Q: What does HSE give for Si(i)^0 in Co2Hf3NiSi3 (P3m1) (36-atom supercell, elemental reference states) (remark: doubtful: it includes the strain energy of another functional's geometry)?
A: The energy of formation is -1.0 eV.

Task: estimate the HSE06+D3 result for SnWMoS6 (Cm).
Answer: calculated min. direct gap 1.084 eV

Task: estimate the r²SCAN result for CdMgSTe (P3m1).
Answer: lattice constant a 4.347 Å and unit cell dimension c 21.22 Å

Q: What does PET-OMat-S (machine-learned potential) give for AlGeSc (I4/mmm)?
A: The bulk modulus is 84 GPa.

Task: estimate the PET-MAD-S 1.6+D3(BJ) (machine-learned potential) result for Mg3ZnHgSTe4 (Cm).
Answer: bulk modulus 41 GPa

Task: estimate the r²SCAN result for Ag(Ti) in Al4TaTi (Cmcm) (1 of 6 replaced).
Answer: lattice constant a 3.917 Å, unit-cell edge length b 12.14 Å, unit cell dimension c 8.007 Å, ⟨d⟩ from the doped site to its 12 NNs 2.836 Å and change in cell volume per atom 0.509 %

Q: What does HSE12 give for the (11-20) face of Pb3Se5Sn2 (R-3m) (4.3 Å slab)?
A: The E_vac − E_CBM is 3.1 eV.

Q: What does r²SCAN give for AgCu3Sr4Zn2 (Cm)?
A: The formation enthalpy is -0.1 eV/atom.

Q: What does GGA-PBEsol give for a neutral Ba vacancy in Ba2Mg3AlGe4 (P-4m2) (30-atom cell)?
A: The DOS within ~0.4 eV of EF is 0.233 states/eV per atom.

Task: estimate the GGA-PBEsol result for Hf2Ir2MoWZr2 (P-4m2).
Answer: volume 17 A^3/atom

Task: estimate the r²SCAN result for a neutral Al vacancy in Hf3Au2CuAl3 (P31m) (27-atom cell, from the pure elements).
Answer: energy of formation 2.4 eV

Q: What does r²SCAN give for the (100) face of AgCuSb (I4/mmm) (8.3 Å slab)?
A: The electron work function is 4.4 eV.

Q: What does r2SCAN+D3(BJ)-ATM give for the (10-10) face of Al2GaP3 (P31m) (17.3 Å slab)?
A: The VBM depth below vacuum is 5.8 eV.

Q: What does TM give for the (100) surface of Zn2AlNO2 (Cmc21) (4.7 Å film)?
A: The calculated E_gap is 2.1 eV.

Q: What does GGA-PBEsol give for BrClIPt (C2)?
A: The conduction-band effective mass is 0.54 m_e.

Task: estimate the LDA result for LaNiO3 (R-3c).
Answer: DOS within ~0.4 eV of EF 0.484 states/eV per atom and largest on-site spin moment 0.000 Bohr magnetons

Task: estimate the rVV10 result for Pb(Zr) in CdI2-type Te2Zr (1 of 9 replaced).
Answer: DOS within ~0.4 eV of EF 0.393 states/eV per atom

Task: estimate the SOGGA result for Va(C)^0 (next to 6 Zr) in CScSnZr (P-3m1) (periodic cell with 32 atoms).
Answer: DOS within ~0.4 eV of EF 0.468 states/eV per atom

Q: What does PET-OMat-S (machine-learned potential) give for the (100) face of o-FeLuO3 (5.5 Å slab)?
A: The surface energy is 1.3 J m-2.

Task: estimate the PET-MAD-S 1.6 (machine-learned potential) result for HfO8TiW2 (Cmm2).
Answer: Hill shear modulus 96.09 GPa, isotropic Young's modulus in the Voigt–Reuss–Hill (VRH) scheme 254.5 GPa and Voigt-Reuss-Hill Poisson ratio ν_VRH 0.325

Q: What does GGA-PBEsol give for CsRb2CrF6 (Fm-3m) (remark: doubtful: the cell and its end members may not have kept one structure)?
A: The ΔH_mix relative to Rb3CrF6 (Fm-3m) and Cs3CrF6 (Fm-3m) is 40.94 meV atom⁻¹.

Task: estimate the GGA-PBEsol result for Va(Sn)^0 (site 2 of 2) in HfO4Sn (Pmmm) (periodic cell with 24 atoms).
Answer: total spin moment per cell 3.969 Bohr magnetons and largest on-site spin moment 0.581 Bohr magnetons

Task: estimate the r²SCAN result for Al(Pt) in PtRu (P4/nmm) (1 of 16 replaced).
Answer: DOS within ~0.4 eV of EF 0.860 states/eV per atom

Q: What does vdW-DF3-opt1 give for the (110) face of AlCuPt (F-43m) (4.1 Å slab)?
A: The calculated E_gap is 0.0 eV.

Q: What does GGA-PBEsol give for AlNi3Pd3Pt (C2/c)?
A: The formation enthalpy is -0.3 eV/atom.

Q: What does r²SCAN give for the (010) face of Fe4NiPd3 (C2/m) (4.1 Å slab)?
A: The surface energy is 2.0 J m-2.

Task: estimate the HISS result for the (010) face of BiCuMnSe3 (P21/m) (7.8 Å slab) (remark: not the ground state).
Answer: net spin moment 0.8 μB/atom

Q: What does r²SCAN give for AgMg2Y3 (P4/mmm)?
A: The lattice constant a is 3.734 Å, the unit cell dimension c is 11.31 Å, the mass density is 4.458 g/cm^3, the mean NN distance is 3.214 Å and the smallest interatomic separation is 3.168 Å.

Q: What does GGA-PBEsol give for Va(Te)^0 (site 2 of 4) in a sheet of Mo3Se4Te4W (periodic cell with 72 atoms) (remark: doubtful)?
A: The E_vac − E_CBM is 4.5 eV.

Q: What does LDA give for tetragonal BCr2 (remark: doubtful: it includes the strain energy of another functional's geometry)?
A: The formation enthalpy is -0.4 eV/atom.

Task: estimate the PET-OMat-S (machine-learned potential) result for Au(Pt) (4-fold site) in Ga4Pt3Y2Zn (C222) (1 of 9 replaced).
Answer: ΔE_sub 0.7 eV

Task: estimate the HISS result for the (101) surface of Mg4GaSn5 (P4/mmm) (9.9 Å film) (remark: doubtful).
Answer: DOS within ~0.2 eV of EF 0.370 states/eV per atom